compound & system & functional & remark & result \\
\hline
the reaction Mo(cyclo[CCHCHCHCH])(Cp)* → Mo(Cp)* + cyclo[CCHCHCHCH]* on Si-terminated hexagonal MoSi2(10-11) & - & harmonic transition-state theory on rev-vdW-DF2 & this method missed its lab check on barriers; the saddle has no imaginary mode on a rigid slab & base-10 logarithm of the forward reaction rate constant in s⁻¹ at 200 °C 9.0; base-10 logarithm of the forward reaction rate constant in s⁻¹ at 300 °C 9.7; base-10 logarithm of the forward reaction rate constant in s⁻¹ at 400 °C 10.1; log10 of the reverse rate coefficient in s⁻¹ per surface site at 300 °C, for unit coverages of the reacting species 6.7 \\
reaction Rh(EtCp)(chd)* + O* → Rh(cyclo[CH2CHCHCHCHCH])(EtCp)* + OH* on Rh(100) & chd: 1,3-cyclohexadiene & harmonic transition-state theory on optB88-vdW//rev-vdW-DF2 & the same calculation in rev-vdW-DF2 missed its lab check on barriers & log10 of the forward rate coefficient in s⁻¹ per surface site at 200 °C, for unit coverages of the reactants -1.4; log10 of the forward rate coefficient in s⁻¹ per surface site at 300 °C, for unit coverages of the reactants 1.1; log10 of the forward rate coefficient in s⁻¹ per surface site at 400 °C, for unit coverages of the reactants 2.9 \\
step in which adsorbed RuO(OH) and adsorbed H react to give adsorbed RuO and adsorbed H$_{2}$O on Al/Ru-terminated RuAl(110) & - & harmonic transition-state theory on optB88-vdW//rev-vdW-DF2 & the same calculation in rev-vdW-DF2 missed its lab check on barriers; the saddle is only one stage's, and another may be higher; DFT didn't follow the whole path & log10 of the forward rate coefficient in s⁻¹ per surface site at 200 °C, for unit coverages of the reactants -5.0; log10 of the forward rate coefficient in s⁻¹ per surface site at 300 °C, for unit coverages of the reactants -1.7; log10 of the forward rate coefficient in s⁻¹ per surface site at 400 °C, for unit coverages of the reactants 0.7; log10 of the reverse rate coefficient in s⁻¹ per surface site at 300 °C, for unit coverages of the reacting species 7.8 \\
SiHCl$_{3}$* → SiHCl$_{2}$* + Cl* step on a NiSi(111) slab with Ni/Si termination and 0.6 iPr-dad per nm² already adsorbed & 1.54 nm² cell, iPr-dad: 1,4-diisopropyl-1,4-diazabutadiene & harmonic transition-state theory on rev-vdW-DF2 & this method missed its lab check on clean surfaces' barriers; the path may rise further; only an estimate, as no saddle converged & base-10 logarithm of the forward reaction rate constant in s⁻¹ at 200 °C 9.1; base-10 logarithm of the forward reaction rate constant in s⁻¹ at 300 °C 9.6; base-10 logarithm of the forward reaction rate constant in s⁻¹ at 400 °C 9.9; log10 of the reverse rate coefficient in s⁻¹ per surface site at 300 °C, for unit coverages of the reacting species -3.3 \\
the reaction AlH3(N(CH3)3)* → AlH3* + N(CH3)3* on Mo(110) precovered with 14.3 Al per nm² & 1.12 nm² cell & harmonic transition-state theory on rev-vdW-DF2 & this method missed its lab check on clean surfaces' barriers; may be too fast, as any rise to the separated fragments isn't counted & base-10 logarithm of the forward reaction rate constant in s⁻¹ at 200 °C 7.1; base-10 logarithm of the forward reaction rate constant in s⁻¹ at 300 °C 8.3; base-10 logarithm of the forward reaction rate constant in s⁻¹ at 400 °C 9.2; base-10 logarithm of the reactive sticking coefficient at 300 °C 0.0 \\
the reaction HI* → H* + I* on Al-terminated θ-CuAl2(001) precovered with 6.8 I per nm² & 1.46 nm² cell & harmonic transition-state theory on optB88-vdW//rev-vdW-DF2 & the same calculation in rev-vdW-DF2 missed its lab check on clean surfaces' barriers; the surface itself rearranges; the barrier may be too low, as DFT didn't follow the whole path & base-10 logarithm of the forward reaction rate constant in s⁻¹ at 200 °C 4.3; base-10 logarithm of the forward reaction rate constant in s⁻¹ at 300 °C 5.7; base-10 logarithm of the forward reaction rate constant in s⁻¹ at 400 °C 6.7; log10 of the reverse rate coefficient in s⁻¹ per surface site at 300 °C, for unit coverages of the reacting species 4.5; log₁₀ of the reaction probability per gas-surface collision at 300 °C, without blocking by the layer -6.3 \\
reaction Ru(C2H5)Cp(CO)2* → Ru(C2H4)Cp(CO)2* + H* on Ru(0001) precovered with 10.1 O per nm² & A = 1.59 nm² & harmonic transition-state theory on optB88-vdW//rev-vdW-DF2 & the same calculation in rev-vdW-DF2 missed its lab check on clean surfaces' barriers; may be too fast, as any rise to the separated fragments isn't counted & base-10 logarithm of the forward reaction rate constant in s⁻¹ at 200 °C 8.3 \\
reaction Ti(N(CH3)2)2Cl2* → Ti(CH3NCH2)(N(CH3)2)Cl2* + H* on Al-terminated Al3Ti(110) precovered with 8.6 Cl per nm² & A = 1.4 nm² & harmonic transition-state theory on RPBE//rev-vdW-DF2 & the surface itself rearranges; may include a further rebuilding of the surface; the layer is metastable; may be too fast, as any rise to the separated fragments isn't counted; the reactant is unbound in this method, so this means little & base-10 logarithm of the forward reaction rate constant in s⁻¹ at 200 °C -4.1; base-10 logarithm of the forward reaction rate constant in s⁻¹ at 300 °C -1.3; base-10 logarithm of the forward reaction rate constant in s⁻¹ at 400 °C 0.7 \\
SiCl$_{2}$F$_{2}$* → SiCl$_{2}$F* + F* step on ZrSi$_{2}$(021) with Si termination and axes c < a < b & - & harmonic transition-state theory on rev-vdW-DF2 & this method missed its lab check on barriers; DFT didn't follow the whole path & base-10 logarithm of the forward reaction rate constant in s⁻¹ at 200 °C 6.2; base-10 logarithm of the forward reaction rate constant in s⁻¹ at 300 °C 7.1; base-10 logarithm of the forward reaction rate constant in s⁻¹ at 400 °C 7.8; log10 of the reverse rate coefficient in s⁻¹ per surface site at 300 °C, for unit coverages of the reacting species -0.8; base-10 logarithm of the reactive sticking coefficient at 300 °C -6.7 \\
SiH$_{3}$Cl* → SiH$_{3}$* + Cl* step on Si-terminated CoSi$_{2}$(111) at a CO precoverage of 3.6 nm⁻² & A = 1.12 nm² & harmonic transition-state theory on rev-vdW-DF2 & this method missed its lab check on clean surfaces' barriers & base-10 logarithm of the forward reaction rate constant in s⁻¹ at 200 °C 3.1; base-10 logarithm of the forward reaction rate constant in s⁻¹ at 300 °C 4.6; base-10 logarithm of the forward reaction rate constant in s⁻¹ at 400 °C 5.6; log10 of the reverse rate coefficient in s⁻¹ per surface site at 300 °C, for unit coverages of the reacting species 1.8; log₁₀ of the reaction probability per gas-surface collision at 300 °C, without blocking by the layer -7.4 \\
reaction HfCpNCl2* → HfCpNCl* + Cl* on Hf/N-terminated HfN(100) & - & harmonic transition-state theory on optB88-vdW//rev-vdW-DF2 & the same calculation in rev-vdW-DF2 missed its lab check on barriers & base-10 logarithm of the forward reaction rate constant in s⁻¹ at 200 °C 11.5; base-10 logarithm of the forward reaction rate constant in s⁻¹ at 300 °C 11.7; base-10 logarithm of the forward reaction rate constant in s⁻¹ at 400 °C 11.8; log10 of the reverse rate coefficient in s⁻¹ per surface site at 300 °C, for unit coverages of the reacting species 8.9 \\
surface reaction Rh(CH$_{2}$CHCH$_{2}$)(CO)$_{2}$* → Rh(CH$_{2}$CCH$_{2}$)(CO)$_{2}$* + H* over MnP-structured RhSi(011), Si-terminated, axes b < a < c, with a preadsorbed Cl density of 7.6 per nm² & A = 1.58 nm² & harmonic transition-state theory on optB88-vdW//rev-vdW-DF2 & the same calculation in rev-vdW-DF2 missed its lab check on clean surfaces' barriers; the layer rearranges into a higher form than its reference, and a lower one may exist; the barrier may be too low, as DFT didn't follow the whole path; may be too fast, as any rise to the separated fragments isn't counted & base-10 logarithm of the forward reaction rate constant in s⁻¹ at 200 °C 4.7; base-10 logarithm of the forward reaction rate constant in s⁻¹ at 300 °C 6.4; base-10 logarithm of the forward reaction rate constant in s⁻¹ at 400 °C 7.7; log₁₀ of the reaction probability per gas-surface collision at 300 °C, without blocking by the layer -5.5 \\
bond-breaking step Ir(CH$_{2}$CHCH$_{2}$)$_{3}$* → Ir(CH$_{2}$CHCH$_{2}$)$_{2}$(CH$_{2}$CCH$_{2}$)* + hydrogen adatom on iridium (211) with a preadsorbed CH$_{2}$CHCH$_{2}$ density of 2.2 nm⁻² & A = 1.82 nm² & harmonic transition-state theory on rev-vdW-DF2 & this method missed its lab check on clean surfaces' barriers; may be too fast, as any rise to the separated fragments isn't counted & base-10 logarithm of the forward reaction rate constant in s⁻¹ at 200 °C 5.6; base-10 logarithm of the forward reaction rate constant in s⁻¹ at 300 °C 6.9; base-10 logarithm of the forward reaction rate constant in s⁻¹ at 400 °C 7.8; log₁₀ of the reaction probability per gas-surface collision at 300 °C, without blocking by the layer 0.0 \\
Si$_{3}$H$_{8}$* → SiH$_{3}$SiH$_{2}$SiH$_{2}$* + H* on Si-terminated HfSi(210) (b < c < a) & - & harmonic transition-state theory on r²SCAN+rVV10//rev-vdW-DF2 & the same calculation in rev-vdW-DF2 missed its lab check on barriers; an adsorbate has partly split & base-10 logarithm of the forward reaction rate constant in s⁻¹ at 200 °C 10.7; base-10 logarithm of the forward reaction rate constant in s⁻¹ at 300 °C 11.1; base-10 logarithm of the forward reaction rate constant in s⁻¹ at 400 °C 11.5; log10 of the reverse rate coefficient in s⁻¹ per surface site at 300 °C, for unit coverages of the reacting species 8.9 \\
reaction Zr(N(CH3)2)4* → Zr(CH3NCH2)(N(CH3)2)3* + H* on Al-terminated D023-ZrAl3(110) & - & harmonic transition-state theory on optB88-vdW//rev-vdW-DF2 & the same calculation in rev-vdW-DF2 missed its lab check on barriers; the barrier may be too low, as DFT didn't follow the whole path & base-10 logarithm of the forward reaction rate constant in s⁻¹ at 200 °C 5.7; base-10 logarithm of the forward reaction rate constant in s⁻¹ at 300 °C 7.0; base-10 logarithm of the forward reaction rate constant in s⁻¹ at 400 °C 7.9; log10 of the reverse rate coefficient in s⁻¹ per surface site at 300 °C, for unit coverages of the reacting species 3.3; base-10 logarithm of the reactive sticking coefficient at 300 °C 0.0 \\
reaction SiH3N(CH3)2* → SiH2N(CH3)2* + H* on Si-terminated IrSi(011) (axes b < a < c) precovered with 2.5 CH2CHCH2 per nm² & A = 1.57 nm² & harmonic transition-state theory on optB88-vdW//rev-vdW-DF2 & the same calculation in rev-vdW-DF2 missed its lab check on clean surfaces' barriers; the layer rearranges into a higher form than its reference, and a lower one may exist; it may split as it lands; may be too fast, as any rise to the separated fragments isn't counted & base-10 logarithm of the forward reaction rate constant in s⁻¹ at 200 °C 10.9; base-10 logarithm of the forward reaction rate constant in s⁻¹ at 300 °C 11.1; base-10 logarithm of the forward reaction rate constant in s⁻¹ at 400 °C 11.3 \\